With HSE06 hybrid DFT, we obtain for an O vacancy near the interface of amorphous ZrO2 on amorphous Al2O3 (5.6 Å into the amorphous ZrO2 from interface 2, at a site bonded to 3 Zr) (remark: one site in one model; the defect moves or rebonds away from this site) a total spin moment in charge state +2 of 0.00 Bohr magnetons and a minimum Zr–Zr distance across the vacancy (q = +2) of 3.18 Å.

With HSE06 hybrid DFT, we obtain for F-decorated O vacancy near the interface of amorphous Al2O3 on amorphous InGaZnO4 (z = 2.4 Å into amorphous InGaZnO4, with z = 0 at interface 1) (remark: one site in one model) a total spin moment in charge state +1 of 0.00 Bohr magnetons, a length of the shortest bond formed by the F atom, with Ga, charge state +1 of 1.906 Å and a net atomic charge on the F atom from IAO population analysis, charge state +1 of -0.58 e.